DFT results

Task: estimate the PBE+D3(BJ) result for PtSSe (P2₁/m, monoclinic).
Answer: mean distance between the platinum site and the 6 closest atoms 2.460 Å

Task: estimate the rev-vdW-DF2 result for Pt4SSeTe6 (Pm).
Answer: mean distance between the platinum site and the 6 closest atoms 2.707 Å

Task: estimate the PBE+D3(BJ) result for Pt₄S₃Se₃Te₂ (Pm, monoclinic).
Answer: mean distance between the platinum site and the 6 closest atoms 2.587 Å